cubic Mo₃Rh [Pm-3n, cubic]
functional: PBEsol
V/N: 15.0 Å^3/atom

rhombohedral GaAlS₃ [R3c, rhombohedral]
functional: PBEsol
mh* (harmonic average over directions): 0.602 m0
G_Hill: 45.95 GPa
isotropic Young's modulus in the Voigt–Reuss–Hill (VRH) scheme: 119.8 GPa
elastic constant C11: 173.4 GPa
elastic constant C12: 78.36 GPa
elastic constant C13: 59.33 GPa

Mg3PtPd2Ga3 [P-62m], (10-10) surface, 18.0 Å film
functional: r2SCAN
mean NN distance: 2.615 Å
separation of the film's two opposite outermost atomic planes: 16.53 Å
shortest interatomic distance d_min: 2.516 Å

(0 0 1) cubic NaO₃Cl surface [P2₁3, cubic], 9.9 Å thick film
functional: PBEsol
EA: 1.34 eV

(1 0 0) tetragonal Sr₂NiO₃Cl surface [P4/nmm, tetragonal], 9.5 Å thick film
functional: LDA
vacuum work function: 4.40 eV

Ca3SiO5 [P63mc], Al substituting for Si, 1 in 4
functional: PBEsol
remark: doubtful
ΔE_sub: 1.99 eV

rhombohedral BaPd₂Au [R-3m, rhombohedral]
functional: MS-B86bl
remark: doubtful: it includes the strain energy of another functional's geometry
formation enthalpy: -0.52 eV per atom

Ga3B2As5 [Imm2], neutral As vacancy (next to 1 B), 50-atom cell, from the pure elements
functional: r2SCAN
formation energy E_f: 2.95 eV

monoclinic Be₄Si₃CN₈ [C2, monoclinic]
functional: PET-OMAD-S+D3(BJ) (machine-learned potential)
compression modulus: 248 GPa

trigonal Mg₄CdZn₃O₈ [P3m1, trigonal]
functional: r2SCAN
computed largest gap near EF: 1.213 eV
computed E_LUMO − E_HOMO: 1.213 eV

keatite (SiO2) [P43212], As substituting for Si (site 1 of 2), 1 in 12
functional: HSE06
computed largest gap near EF: 2.981 eV
computed E_LUMO − E_HOMO: 2.448 eV
net spin magnetic moment per cell: 1 μ_B
maximum site-projected spin moment: 0.227 μ_B
experiment: undoped SiO2 (amorphous, fused silica): band gap = 9.0 eV (298 K)

(1 1 0) cubic MgRhSb surface [F-43m, cubic], 6.6 Å thick film
functional: PET-OMat-S (machine-learned potential)
surface energy: 0.89 J/m^2

LaIr₄Ge₆, (001) film, thickness ≈ 9 Å, indices referred to the ordered cell, Pb substituted for the outermost Ge
functional: HSE12s+SOC
computed E_gap: 0.00 eV

ZrTaNb4N6 [P3m1]
functional: BEEF-vdW
average DOS within approximately ±0.4 eV of the Fermi level: 0.255 states/eV per atom

cubic Sr₂AlNbO₆ [Fm-3m, cubic], Zn atom occupying an Al lattice site, sublattice concentration 1/4
functional: r2SCAN
ΔE_sub: 6.52 eV

Ca2LaIn9 [P4/mmm], Zn substituting for In (site 4 of 4), 1 in 18
functional: PBEsol
ΔE_sub: 0.50 eV